Calculated properties

compound; space group; case; functional; remark; result; measured
Ti; P6/mmm; Ni substituting for Ti (14-fold site), 1 in 36; r²SCAN; -; density of states within about 0.4 eV of the Fermi energy 1.057 states/eV per atom; -
trigonal C5Si2TiW2; P3m1, no. 156; substitutional Sb impurity at the Si site (site 2 of 2), site fraction 1/8; GGA-PBEsol; -; density of states within about 0.4 eV of the Fermi energy 0.388 states/eV per atom; -
tetragonal Mo2NbW3; P4/mmm, no. 123; -; GGA-PBEsol; -; lowest zone-centre optic mode frequency (negative when imaginary) 96.54 cm-1; -
monoclinic Co2Fe3Ni7(001) slab; C2, no. 5; thickness t = 12.1 Å; GGA-PBEsol; -; "average nearest-neighbor distance 2.426 angstrom; film thickness t from the outermost nuclear positions 10.02 angstrom; minimum interatomic distance 2.393 angstrom"; -
orthorhombic CaSnO3 (calcium stannate); Cmcm, no. 63; (110) surface plane, thickness t = 12.0 Å; HSEsol; -; theoretical energy band gap 3.19 eV; bulk CaSnO3 (orthorhombic perovskite): band gap 4.4 eV
monoclinic BiIn6S12Sb; Pm, no. 6; -; r²SCAN; doubtful; directionally averaged hole effective mass (harmonic mean) 1.472 mₑ; -
trigonal Ag3Au2Mg4; P-3m1, no. 164; neutral antisite Mg on the Ag sublattice (8-fold site), 36-atom supercell, elemental reference states; r²SCAN; -; ΔEf 0.15 eV; -
monoclinic AlGa3In2P6; Cm, no. 8; -; GGA-PBEsol; doubtful; CBM effective mass 0.23 mₑ; -
orthorhombic Mg2O3Zn(010) slab; Cmmm, no. 65; thickness t = 6.4 Å; r²SCAN; -; electron affinity 2.55 eV; -
low-temperature orthorhombic lanthanum cuprate; -; substitutional Cd impurity at the La site, site fraction 1/8; HISS; -; density of states within about 0.4 eV of the Fermi energy 0.108 states/eV per atom; -
tetragonal BrCl5PtTl2(100) slab; I4mm, no. 107; thickness t = 13.8 Å; r2SCAN+rVV10; -; electron affinity 5.55 eV; -
rhombohedral InPbRh3S2; R-3m, no. 166; neutral Pb vacancy, 28-atom supercell, elemental reference states; GGA-PBEsol; -; ΔEf 2.70 eV; -
orthorhombic HfO8Ti3; Immm, no. 71; substitutional N impurity at the O site (site 2 of 3), site fraction 1/32; GGA-PBEsol; -; "total magnetization of the cell 1 Bohr magnetons; largest local magnetic moment (spin contribution) 0.607 Bohr magnetons"; -
MnRh2Al; Fm-3m; (110) surface, 6.3 Å film; HISS; doubtful; spin polarization near the Fermi level -33.90 %; -
hexagonal Nb3Te4; P6_3/m, no. 176; substitutional Sc impurity at the Nb site, 8.33% Sc doping; r²SCAN; -; density of states within about 0.4 eV of the Fermi energy 0.369 states/eV per atom; -
tetragonal AgPd2Zn; P4/mmm, no. 123; -; OFR2; -; density of states within about 0.4 eV of the Fermi energy 0.258 states/eV per atom; -
monoclinic Au4Ba3Sn2Sr; C2, no. 5; -; LDA; doubtful: it includes the strain energy of another functional's geometry; ΔEf -0.73 eV per atom; -
orthorhombic NiSi (nickel monosilicide); Pmmn, no. 59; substitutional Ga impurity at the Ni site, site fraction 1/16; N12; -; density of states within about 0.4 eV of the Fermi energy 0.365 states/eV per atom; -
orthorhombic CdPb2SSe2; Imm2, no. 44; neutral interstitial Cd, 30-atom supercell, elemental reference states; HSE06; doubtful: it includes the strain energy of another functional's geometry; ΔEf 1.92 eV; -
monoclinic Ag5Ga4Zn2; C2/m, no. 12; -; GGA-PBEsol; -; cell volume per atom 16.4 Å3/atom; -
IrGe4; P3121; -; r2SCAN-L; -; density of states within about 0.4 eV of the Fermi energy 0.233 states/eV per atom; -
La2Cu4Ga3Sn; C222; Si substituting for Ga (5-fold site), 1 in 9; HSE06; -; substitutional energy -0.49 eV; -
orthorhombic Se (selenium); Cmcm, no. 63; (001) surface plane, thickness t = 11.3 Å; GGA-PBEsol; -; work function φ 4.75 eV; Se (grey, P3121): work function 5.9 eV
orthorhombic Pt3Ta4Ti; Cmmm, no. 65; -; r²SCAN; -; "density of states within about 0.4 eV of the Fermi energy 0.717 states/eV per atom; mixing energy relative to Ta5Pt3 and Ti5Pt3 in the Cmmm structure 0.576 meV atom⁻¹"; -